Task: estimate the LAK on r2SCAN geometries result for an O atom (bonded to 2 In, 1 Ga and 1 Zn at 1.94 to 2.27 Å) in low-density amorphous InGaZnO₄ (4.75 g/cm³) (defect-free, quenched sample 7) (remark: such values missed their lab check; a learned potential made the glass; the sign means little, as η is near 1).
Answer: C_Q(¹⁷O) 2.52 MHz